First-principles data

Q: What does DFT (r2SCAN) give for the cesium hydride Cs2H17 (Pmm2)?
A: The heat of formation is 0.0 eV per atom.

Q: What does DFT-PBE give for sodium orthothiosilicate (Na4SiS4) (P-43m)?
A: The heat of formation is -1.0 eV per atom.

Task: estimate the r²SCAN+rVV10 result for CsTlAg2Se2 (P21/m).
Answer: heat of formation -0.6 eV per atom

Task: estimate the r²SCAN+rVV10 result for InTeF7 (P-1).
Answer: heat of formation -2.5 eV per atom

Q: What does DFT (r2SCAN) give for the rhodium thallium lead sulfide Rh3TlPbS2 (R-3m)?
A: The heat of formation is -0.4 eV per atom.

Q: What does r²SCAN+rVV10 give for the bismuth zinc telluride Bi2ZnTe4 (P3m1)?
A: The heat of formation is -0.3 eV per atom.

Q: What does DFT-PBE give for molybdenum nitride trichloride (MoNCl3) (I4/m)?
A: The heat of formation is -0.7 eV per atom.

Task: estimate the r²SCAN+U result for SrCrSiO4 (C2/c).
Answer: heat of formation -2.9 eV per atom